Mg2ScNbO6 in P4/mmm; SevenNet-0+D3(BJ) (machine-learned potential); volume: 12.6 Å³ per atom
tetragonal strontium aluminum niobate in P4/mmm; DFT (PBEsol); computed smallest direct gap: 1.141 eV
Hf2Mo3N5 in R-3m; DFT (PBEsol); volume: 10.5 Å³ per atom
rhombohedral KNbO3 in R3m, +1% uniaxial strain along [11-20]; DFT (PBE); mean electronic relative permittivity: 5.102; long-wavelength refractive index (mean over directions): 2.259 [experiment: unstrained KNbO3 (Amm2): electronic permittivity = 4.69, refractive index = 2.21 (single crystal)]